SevenNet-0 (machine-learned potential) gives an atomically thin sheet of Nb1 Re1 S4 (biaxial in-plane strain ε = +1.2%) a lowest ω_opt(Γ) (< 0 if imaginary) of 72.60 cm-1.

r²SCAN gives C1 N1 Th1 in C2/m, no. 12 (+2% biaxial (100) strain at constant perpendicular cell length) a lowest ω_opt(Γ) (< 0 if imaginary) of 90.58 cm-1, an average high-frequency dielectric constant of 6.348 and a n∞ (orientational average) of 2.520.

rigid-ion Morse (force field) gives SrTiO3 in R3m (remark: doubtful) a lowest ω_opt(Γ) (< 0 if imaginary) of 169.3 cm-1.

PBE predicts that Al2 N1 P1 in P3m1, no. 156 has a lowest ω_opt(Γ) (< 0 if imaginary) of 146.2 cm-1.

PBE gives Al1 In2 N3 in I4̄m2, no. 119 a lowest ω_opt(Γ) (< 0 if imaginary) of 103.4 cm-1.

PET-MAD-S 1.6 (machine-learned potential) gives TiO2-II in Pbcn (+1% uniaxial strain along [001]) a lowest ω_opt(Γ) (< 0 if imaginary) of 122.2 cm-1.

PBE gives hexagonal Li3P in P63/mmc (+1% biaxial strain in the (11-20) plane) a lowest ω_opt(Γ) (< 0 if imaginary) of 124.4 cm-1.

rigid-ion Morse (force field) gives Ca2ZrTiO6 in P4mm a lowest ω_opt(Γ) (< 0 if imaginary) of -187.4 cm-1.

rev-vdW-DF2 predicts that ordered Sn₀.₅Ge₀.₅O in P4/nmm, no. 129 (biaxially strained by +3% in the (001) plane) has a lowest ω_opt(Γ) (< 0 if imaginary) of -124.5 cm-1.

PET-OMAD-S (machine-learned potential) predicts that ordered Sn₀.₂Ge₀.₄Si₀.₄ in R3m, no. 160 has a lowest ω_opt(Γ) (< 0 if imaginary) of 31.36 cm-1.

PET-OMat-S (machine-learned potential) predicts that Cd4 S1 Se1 Te2 in Pm, no. 6 (biaxially strained by +3% in the (001) plane) has a lowest ω_opt(Γ) (< 0 if imaginary) of 29.66 cm-1.

PET-OMat-S (machine-learned potential) gives Mo2 W1 in P3̄m1, no. 164 (-1.5% uniaxial deformation along [0001]) a lowest ω_opt(Γ) (< 0 if imaginary) of 171.7 cm-1.

PET-MAD-S 1.6 (machine-learned potential) gives beta-quartz SiO₂ (+1.6% biaxial (0001) strain at constant perpendicular cell length) a lowest ω_opt(Γ) (< 0 if imaginary) of 41.11 cm-1.

PET-OMAD-S (machine-learned potential) gives orthorhombic PtSi (biaxially strained by -1% in the (001) plane) a lowest ω_opt(Γ) (< 0 if imaginary) of 12.93 cm-1.

PBEsol predicts that ordered Si₀.₅Ge₀.₅ in P3m1, no. 156 has a lowest ω_opt(Γ) (< 0 if imaginary) of 62.15 cm-1.

PBEsol predicts that MgGaCH in P4/mmm, no. 123 has a lowest ω_opt(Γ) (< 0 if imaginary) of 138.6 cm-1.